When Zr3SnO8 (space group I-42m) is calculated with r2SCAN, the depth of the self-trapped hole's level is 2.22 eV and the hole self-trapping energy is 0.633 eV. When Mg$_{2}$Sc$_{2}$C (space group R$\bar{3}$m, No. 166) is calculated with r2SCAN, the elongation of the equilibrium shape is 1, the flatness of the equilibrium shape is 1.22, the share of the equilibrium shape on its main form of face is 44 %, the mean surface energy of the equilibrium shape is 0.98 J/m², the formation energy of a 5 nm particle is -0.193 eV per atom and the sphericity of the equilibrium shape is 0.90. When CuZn2GaTe4 (space group I-4) is calculated with HSE06, the calculated band gap is 1.54 eV. We ran band alignment in G0W0 (on r2SCAN's bands) on Zn$_{4}$CdTe$_{4}$Se (010) (space group Imm2, No. 44) and found that its ionisation energy by G0W0 is 6.25 eV and its electron affinity by G0W0 at the most stable face is 4.00 eV. When GaBiO$_{3}$ (space group R3c, No. 161) is calculated with G0W0 from r2SCAN (with r2SCAN's spin-orbit coupling added), the calculated least direct gap by G0W0 with spin-orbit coupling is 4.30 eV and the calculated excess of the least direct gap over the band gap by G0W0 with spin-orbit coupling is 0.28 eV. When Ni (Fm-3m) is measured, the mean surface energy is 2.28 J/m². When the (110) surface of Ni (space group Fm-3m) (no spin) is calculated with r2SCAN, the surface energy is 2.71 J/m2. When Sr2VO4Cl (space group Pbcm) is calculated with r2SCAN, the volume is 17.7 Å³/atom. When Cu as a dilute alloying solute in ZrHf$_{3}$N (space group Cm, No. 8) is calculated with r2SCAN, the heat of solution of Cu is 1.33 eV, the heat of solution of Cu at saturation is 1.91 eV, the change of volume by one atom of Cu is -8.3 Å³ and the excess of the heat at saturation over that from the element is 0.57 eV. When W$_{3}$Nb$_{2}$ (103) (space group I4/mmm, No. 139) is calculated with r2SCAN, the surface energy is 3.35 J/m2. We ran the study of a defect (r2SCAN+rVV10, against HSE06's band edges) on interstitial Be in MgHg2S3 (space group Imm2) and found that its defect's formation energy in mid-gap, under the growth that favours it is 0.89 eV and its interstitial's formation energy in mid-gap, from its element is -1.10 eV. When HgSb$_{2}$O$_{6}$ (space group P$\bar{3}$1m, No. 162) is calculated with HSE06, the calculated least direct gap is 2.88 eV and the calculated band gap with spin-orbit coupling is 2.05 eV. When NaBa8Ag7Te8F8 (space group I-4m2) is calculated with r2SCAN+rVV10, the volume is 24.8 Å³/atom. We ran r2SCAN+rVV10 on TlF (space group Pm$\bar{3}$m, No. 221) and found that its net moment is 0.00 μB/atom. When Cr3S4-type Ti$_{2}$FeS$_{4}$ is calculated with r2SCAN, the bulk modulus is 72 GPa. We ran r2SCAN on Fe$_{2}$Zr$_{3}$Si$_{3}$ (010) (space group Cmcm, No. 63) (slab: large) and found that its adsorption energy of H by r2SCAN is -0.52 eV. When the (100) surface of DyEr6S8 (space group Fm-3m) is calculated with r2SCAN (remark: on the ErS side of (100), next to Er), the barrier to splitting adsorbed H2 in r2SCAN is 0.90 eV, the barrier to splitting gaseous H2 in r2SCAN is 0.748 eV, the energy of H2's fragments side by side in r2SCAN is 0.02 eV and the transition-state energy for splitting H2 in r2SCAN is 0.75 eV. We ran r2SCAN on monoclinic ScBiO$_{3}$ and found that its binding energy of a hydrogen-like donor is 9.4 meV, its orbital radius of a hydrogen-like donor is 22.9 Å and its static permittivity that screens a point charge is 33.9. We ran PBEsol on CuLa$_{8}$Ba$_{3}$F$_{32}$ (space group Cm, No. 8) (remark: the magnetic order is undecided) and found that its net moment is 0.02 μB/atom. We ran r2SCAN+rVV10 on Ti7Bi (space group Cmmm) (no spin) and found that its volume is 17.9 Å³/atom. When the (110) surface of Zr5Te4 (space group I4/m) is calculated with r2SCAN, the adsorption energy of H by r2SCAN is -0.74 eV, the adsorption energy of Cl by r2SCAN is -2.00 eV and the adsorption energy of H less that of Cl by r2SCAN is 1.27 eV. We ran HSE06 on BiAsO$_{4}$ (space group P2$_{1}$/c, No. 14) and found that its calculated least direct gap is 4.93 eV and its calculated band gap with spin-orbit coupling is 4.30 eV. We ran HSE06 on Rb16MnFe15F48 (space group Fmmm) (remark: the magnetic order is undecided) and found that its net moment is 0.01 μB/atom. We ran r2SCAN on Zn15OsO16 (space group P1) and found that its volume is 12.0 Å³/atom. In the lab, SnCu2BaSe4 (Ama2) shows a density of 5.555 g/cm³ (orthorhombic, X-ray density). When SnCu$_{2}$BaSe$_{4}$ (space group Ama2, No. 40) is calculated with r2SCAN+rVV10, the density is 5.56 g/cm³, the energy above competing phases is 4 meV/atom and the cohesive energy is 3.97 eV/atom. When rhombohedral Ir$_{3}$Te$_{8}$ (10$\bar{1}$1) is calculated with RPBE, the adsorption energy of OH by RPBE is 0.52 eV, the adsorption energy of OOH by RPBE is 3.73 eV and the adsorption energy of OH less that of OOH by RPBE is -3.207 eV. We ran r2SCAN on Y3SnN2 (space group P63/mmc) and found that its share of the equilibrium shape on {0001} is 2 %. We ran r2SCAN on the (001) surface of Ta6Mo5Ni (space group Immm) and found that its adsorption energy of F by r2SCAN is -2.208 eV. We ran r2SCAN+rVV10 on interstitial Li in Mg2Sn2As3P (space group C2) and found that its volume that one added Li atom takes up is 17.1 Å³ and its change of the cell's net moment with one Li atom added is 0.00 μB. When Cu$_{64}$F (space group F$\bar{4}$3m, No. 216) (non-spin-polarized) is calculated with r2SCAN, the volume is 11.5 Å³/atom. We ran r2SCAN on β-Mo$_{2}$ZrO$_{8}$ (001) and found that its surface energy is 0.56 J/m2. We ran HSE06 on Mg2Si2SbP3 (space group C2) and found that its net moment is 0.00 μB/atom. When GaNbRh$_{2}$ (110) (space group I4/mmm, No. 139) is calculated with r2SCAN, the work function is 4.29 eV.